First-principles data

La6CoSn2 in #225; r²SCAN; interband ε2 (3 eV): 17; interband ε2 (5 eV): 7.5
WPt12Zn3 in #123; r²SCAN; interband ε2 (0.5 eV): 75; interband ε2 (0.75 eV): 50; interband ε2 (1 eV): 48; interband ε2 (1.25 eV): 43; interband ε2 (1.5 eV): 50; interband ε2 (2 eV): 32
Zn11InGa in #12; r²SCAN; interband ε2 (0.5 eV): 170; interband ε2 (0.75 eV): 119; interband ε2 (1 eV): 84; interband ε2 (1.25 eV): 63; interband ε2 (1.5 eV): 45; interband ε2 (2 eV): 25
Nb2CoNi3 in #194; r²SCAN; interband ε2 (3 eV): 19; interband ε2 (5 eV): 8.3
Sc4AgZn3 in #123; r²SCAN; interband ε2 (0.5 eV): 38; interband ε2 (0.75 eV): 21; interband ε2 (1 eV): 14; interband ε2 (1.25 eV): 16; interband ε2 (1.5 eV): 17; interband ε2 (2 eV): 13
Sr2Mg3Zn6 in #65; r²SCAN; interband ε2 (3 eV): 5.1; interband ε2 (5 eV): 3.0
Y8SiTe4Se3 in #166; r2SCAN+rVV10; interband ε2 (3 eV): 5.0; interband ε2 (5 eV): 8.6
ScPdAu4 in #12; r²SCAN; interband ε2 (3 eV): 15; interband ε2 (5 eV): 8.4